Computed values

formula	space group	case	theory	remark	result
Ti2NbFe2Pd	I4/mmm	-	MACE-MPA-0 (machine-learned potential)	-	energy of formation -0.34 eV per atom
rhombohedral Al4C3	-	ε_biax = +2% in the (10-10) plane	r²SCAN	-	lowest optical phonon at the zone centre (negative if imaginary) 175.5 cm⁻¹; mean lattice thermal conductivity at 300 K 22.34 W/(m K); lattice thermal conductivity across the c axis at 300 K 23.09 W/(m K); lattice thermal conductivity along the c axis at 300 K 20.86 W/(m K); mean lattice thermal conductivity at 300 K with a single isotope of each element 22.39 W/(m K)
Sn2GeSi2	R-3m	ε_biax = -0.8% in the (0001) plane	LDA	-	theoretical band gap 0.00 eV
Cd2Zn5Te7	R3m	-	PET-MAD-S 1.6 (machine-learned potential)	without LO-TO splitting	top optical phonon 201 cm⁻¹
Zr3TiSe2Te6	P2/m	ε_biax = +2% in the (001) plane	r²SCAN	-	density of states within about 0.4 eV of the Fermi level 0.296 states/eV per atom
CsLaLuF7	Amm2	-	r²SCAN	-	static permittivity 9.5
Pt3MoSe2Te6	P3m1	-	HSE06	-	density of states within about 0.4 eV of the Fermi level 0.346 states/eV per atom
Cd3Hg2Se5	I-4m2	+1% uniaxial strain along [100]	r²SCAN	-	lattice constant c 30.45 Å; density 6.444 g/cm³; mean distance to the nearest neighbour 2.664 Å; shortest distance from Hg to its first shell of neighbours 2.676 Å; longest distance from Hg to its first shell of neighbours 2.680 Å; mean transverse strain -0.370 %